Simulation summary

* L12 trinickel silicide, (3 1 1) surface, 7.3 Å thick film: DFT-PBEsol surface energy γ 2.7 J m-2
* AlBiTaNbO$_8$ (space group P2): r2SCANh lowest photon energy hν with α ≥ 10 μm⁻¹ 4.006 eV, R(589 nm) 16.05 %, n at 589 nm 2.337, extinction coefficient at 589 nm 0.000, n at 193 nm 2.521, extinction coefficient at 193 nm 1.170
* Au$_6$InBi$_5$ intermetallic (space group R32): HSEsol (remark: doubtful) energy of mixing ΔE$_{mix}$ (reference states: AuBi and AuIn, both in space group P63/mmc) 8.852 meV atom⁻¹
* MnPd$_{10}$ intermetallic (space group C2/m), (0 0 1) surface, 11.8 Å thick film: DFT-r2SCAN ⟨d$_{NN}$⟩ 2.696 Å, film thickness t from the outermost nuclear positions 11.07 Å, shortest interatomic distance 2.613 Å
* Cs2RuF2I2Br2 (space group No. 69): DFT-PBEsol V/N 34 Å^3/atom
* ordered Zr$_{0.25}$Ti$_{0.75}$SSe (space group Cm): optB86b-vdW density of states within about 0.4 eV of the Fermi energy 0.320 states/eV per atom
* Ca$_4$Ag$_3$AuPb$_8$ intermetallic (space group I$\bar{4}$2m): DFT (LDA) (remark: doubtful: it includes the strain energy of another functional's geometry) energy of mixing ΔE$_{mix}$ (reference states: CaAgPb$_2$ and CaAuPb$_2$, both in space group P4/nmm) -1.325 meV atom⁻¹
* PtIn$_5$ intermetallic (space group I4/mcm): r2SCAN+SOC (remark: doubtful) density of states within about 0.4 eV of the Fermi energy 0.221 states/eV per atom
* ordered Y$_2$NiAl$_{0.25}$Ga$_{0.75}$ (space group I4/mmm): DFT-r2SCAN density of states within about 0.4 eV of the Fermi energy 0.588 states/eV per atom, energy of mixing ΔE$_{mix}$ (reference states: Y$_2$NiGa and Y$_2$NiAl, both in space group P4/mmm) 1.995 meV atom⁻¹
* 4H-ZnS (space group P63mc), I substituting for S (site 2 of 2), 1 in 16: r2SCAN+rVV10 (remark: doubtful: it includes the strain energy of another functional's geometry) ΔE$_{sub}$ 2.9 eV
* Cs3NaPb4 (space group P21/m), Sn substituting for Pb (5-fold site), 1 in 16: DFT-PBEsol calculated maximum gap around the Fermi energy 0.483 eV, calculated E$_{LUMO}$ − E$_{HOMO}$ 0.483 eV
* LiAgScAlSe$_4$ (space group I$\bar{4}$): DFT-PBEsol single-crystal elastic constant C33 53.65 GPa, single-crystal elastic constant C44 11.87 GPa, Γ-point frequency of the computational cell's topmost phonon branch 350.1 1/cm, energy of mixing ΔE$_{mix}$ (reference states: LiAgAl$_2$Se$_4$ and LiAgSc$_2$Se$_4$, both in space group I$\bar{4}$) 4.647 meV atom⁻¹, Poisson's ratio ν$_H$ in the Hill approximation 0.392, v$_L$ (polycrystal) 3.727 km/s